{"compound": "magnesium hafnium tantalum nitride (Mg2HfTa3N6)", "space_group": "C2/m", "method": "DFT (r2SCAN)", "magnitude of the Hf quadrupole coupling constant [MHz]": 626, "highest NQR transition frequency for Hf [MHz]": 132}
{"compound": "barium lanthanum chromium oxide (Ba2LaCrO6)", "space_group": "C2/m", "method": "r²SCAN+U shifted to the HSE06 gap", "calculated onset–gap separation (E_onset − E_gap) [eV]": 0.06, "lowest photon energy with direct absorption coefficient α_dir ≥ 10 μm⁻¹ [eV]": 2.27, "α at 589 nm (direct transitions only) [per μm]": 1.8, "photovoltaic efficiency limit of a 0.5 μm film from direct optical transitions [%]": 24.2}